Calculated properties

We ran transition-state theory on rev-vdW-DF2//r2SCAN+rVV10 on the reaction BuSH → SBu* + H* (by S-H scission, opening one of the surface's Si-O bonds; BuSH = butanethiol) on amorphous SiO2 with 4.1 F per nm² (1.45 nm² cell, gas at 10 Pa) (remark: this method missed its lab check on sticking probabilities; an unconfirmed saddle; one patch of a glass that a learned potential made; the product can fall back, so it assumes a further step that takes 1 s; the slab has a lower form; with estimated vibrations) and found that its log10 of the net rate per site in s⁻¹, ignoring competing reactions (150 °C) is -13.3, its log10 of the net rate per site in s⁻¹, ignoring competing reactions (250 °C) is -12.7, its log10 of the net rate per site in s⁻¹, ignoring competing reactions (350 °C) is -12.8 and its log10 of the net rate per site in s⁻¹, ignoring competing reactions (450 °C) is -12.8.
When cyclo[CH2CH2CHCHCH] adsorbed on Mo(110) is calculated with r2SCAN+rVV10//rev-vdW-DF2 (remark: the same calculation in rev-vdW-DF2 missed its lab check), the formation energy (against CH4(g) and H2(g)) is 3.83 eV.